Calculations on a surface Rh atom (bonded to 9 Rh, and to Cl of the adsorbate; level with the adsorbate-free surface's top heavy atom; one of 6 alike) beside intact adsorbed MoOCl4 on bare Rh(111) (coverage 1.01 per nm²) with RPBE ΔSCF on r²SCAN+rVV10 geometries (remark: its lab check passed, but had no case like this; at best metastable, as a reacted form is lower) yield a Rh 3d5/2 core-level binding energy (CLBE, Fermi-level reference, aligned to one measured peak) of 306.86 eV and a XPS chemical shift of Rh 3d5/2 from the substrate component of -0.36 eV.